First-principles data

Formula	Space group	Case	Functional	Remark	Mean radial displacement of the defect's first coordination shell (positive outward) [angstrom]	Maximum host-atom displacement Δr_max [angstrom]
hexagonal Hf4SnC2Bi	P-6m2	neutral antisite Bi on the Hf sublattice (site 1 of 2), 32-atom cell	r²SCAN	-	0.170	0.172
monoclinic Sc3Zn9Al2	C2/m	neutral antisite Zn on the Al sublattice, 28-atom cell	r²SCAN	-	-0.017	0.029
rhombohedral Co3AuSb12	R-3	neutral Sb vacancy defect (next to 1 Au, 1 Co and 2 Sb), 32-atom cell	r²SCAN	-	-0.043	0.231
tetragonal Pd5AuIn2	I4/mmm	neutral Pd vacancy defect (next to 4 In and 8 Pd), 32-atom cell	r²SCAN	-	-0.028	0.046
orthorhombic Mg4La2PtCu	Amm2	neutral antisite La on the Mg sublattice (next to 2 Cu, 5 La, 4 Mg and 1 Pt), 32-atom cell	r²SCAN	-	0.067	0.118
trigonal InAuCuBi	P3m1	neutral Cu vacancy defect, 36-atom cell	r²SCAN	-	-0.058	0.136
HfGe2SiO8	C2/m	neutral Hf-on-Ge antisite, 24-atom cell	HSE	-	0.114	0.440
CuGaCr4S8	F-43m	neutral Cu-on-Cr antisite, 28-atom cell	r²SCAN	not the ground state	0.013	0.049
orthorhombic Hf2ZrRhAu2Al3	Amm2	neutral antisite Hf on the Al sublattice (site 2 of 2), 36-atom cell	r²SCAN	-	0.058	0.102
triclinic Pb2Se5	P1	neutral Se vacancy defect (site 4 of 5), 35-atom cell	HSE	-	0.468	0.644
monoclinic CoNi4Cu3	P2/m	neutral Cu vacancy defect (next to 2 Co, 3 Cu and 7 Ni), 32-atom cell	r²SCAN	-	-0.035	0.073
trigonal HfNbPtS6	P3m1	neutral antisite S on the Hf sublattice, 36-atom cell	r2SCAN+D3(BJ)	-	-0.056	0.232
trigonal ordered SnS1.6Se0.4	P-3m1	neutral antisite Se on the S sublattice (site 1 of 4), 45-atom cell	r2SCAN+D3(BJ)	-	0.036	0.041
monoclinic Ga5AlNP5	Pm	neutral antisite N on the P sublattice (site 2 of 5), 24-atom cell	r²SCAN	-	-0.286	0.380
trigonal Nb2MoAlC2	P3m1	neutral Al vacancy defect (next to 6 Al and 6 Nb), 48-atom cell	r²SCAN	-	-0.013	0.158
cubic Li2PtAl	F-43m	neutral antisite Li on the Al sublattice, 64-atom cell	r²SCAN	-	0.015	0.136
cubic Nb6RuAu	Pm-3	neutral Ru vacancy defect, 32-atom cell	r²SCAN	-	0.006	0.026
rhombohedral Ga6N5P	R3	neutral N vacancy defect (site 1 of 3), 24-atom cell	r²SCAN	-	-0.014	0.267
tetragonal MoGeSi	P4/nmm	neutral Si vacancy defect, 24-atom cell	r²SCAN	-	-0.028	0.096
tetragonal Y3Pt12Ga	P4/mmm	neutral Pt vacancy defect (site 4 of 5), 32-atom cell	r²SCAN	-	-0.025	0.117
tetragonal ordered Hf0.5Zr0.5O2	I41md	neutral Hf vacancy defect, 24-atom cell	HSE	-	0.018	0.275
monoclinic Mg5VO6	C2/m	neutral Mg vacancy defect (site 1 of 3), 36-atom cell	r²SCAN	-	0.148	0.197
AgTlGeF6	F-43m	neutral Ag-on-Tl antisite, 36-atom cell	r²SCAN	-	-0.133	0.149
trigonal Ru3PtNi3Ge4	P3m1	neutral Ge vacancy defect (8-fold site), 33-atom cell	r²SCAN	-	-0.009	0.237